First-principles data

Q: What does RPBE + defect scattering theory give for the complex formed by a nitrogen interstitial and a monovacancy (N<sub>i</sub>–V<sub>Cu</sub>) in Cu (space group No. 225)?
A: The residual resistivity in the dilute limit is 9.89 μΩ cm per at.%.

Q: What does PBEsol on r2SCAN geometries give for one impact of a neutral 75 eV Ar atom on fluorinated monoclinic HfO2(-111), with 18.3 F per nm² (incident along the normal, on a line that passes 1.14 Å from F 1.0 Å above the top and 1.30 Å from Hf 0.5 Å below the top, slab at 0 K, at the moment of the greatest force on the projectile) (remark: not checked against measurements; one trajectory, not a mean)?
A: The potential energy (relative to the slab at rest and the projectile far away) is 24.07 eV.

Task: estimate the r2SCAN result for the complex formed by silicon replacing aluminum and interstitial nitrogen (Si<sub>Al</sub>–N<sub>i</sub>) in AlN (charge +1, Cs symmetry, atom: the defect's Si, with 4 N as neighbours).
Answer: on-site force constant (stiffest axis, with all other atoms held) 42.3 eV/Å², on-site force constant (middle axis, with all other atoms held) 34.2 eV/Å² and on-site force constant (softest axis, with all other atoms held) 30.6 eV/Å²

Q: What does HSE06 on r2SCAN geometries give for an O atom (bonded to 2 Ga and 1 Zn; 2.70 Å from the defect) at an O vacancy holding one H (charge -1; as H on metal; the missing O was bonded to 2 Ga and 1 Zn; nearest metals Ga at 1.5 Å, Ga at 1.7 Å, Zn at 2.1 Å, Zn at 3.2 Å and Zn at 3.4 Å) in amorphous oxide with a metal composition of In:Ga:Zn = 1:1:2 (remark: such values missed their lab check; a learned potential made the glass; metals trap two of the electrons, and in HSE06 such forms are almost never as stable as charge +1)?
A: The quadrupole coupling C_Q of ¹⁷O is 5.36 MHz.

Task: estimate the HSE06 on r2SCAN+rVV10 geometries result for polar orthorhombic Hf<sub>0.5</sub>Zr<sub>0.5</sub>O<sub>2</sub> whose cation sites are 6.25% Al and 3.12% Ti, with 1.56% of the O sites vacant to compensate (stress-free boundary conditions, one quasirandom Zr<sub>15</sub>Hf<sub>14</sub>Al<sub>2</sub>TiO<sub>63</sub> simulation cell, whole-cell polarization switching that swaps polar and spacer layers).
Answer: computed band gap (at the transition state) 4.83 eV

Q: What does rev-vdW-DF2 give for Pb on Te's site in free-standing monolayer 2H-MoTe2 (remark: not checked against measurements)?
A: The formation energy when neutral (from fcc Pb and solid Te) is 2.05 eV.

Task: estimate the r2SCAN on HSE06 geometries result for B on C's site next to B on C's site in 3C-SiC (space group F-43m) (3C polytype, charge +1, spin 1/2, about Cs symmetry, nucleus: C with 4 Si at 1.85 to 1.89 Å, 3.01 Å from the atom with the most spin) (remark: probably depends on the cell's size; in a test radical the isotropic part was over 25% off the all-electron value).
Answer: isotropic ¹³C hyperfine coupling a 6.89 MHz and axial ¹³C hyperfine coupling b (A∥ = a + 2b) 3.54 MHz

Task: estimate the CCSD(T)//ωB97X-D3(BJ) result for the gas-phase dissociation TeMe(NHtBu) → Te(NHtBu) + CH3 (remark: not checked against measurements).
Answer: bond dissociation energy at 0 K 2.15 eV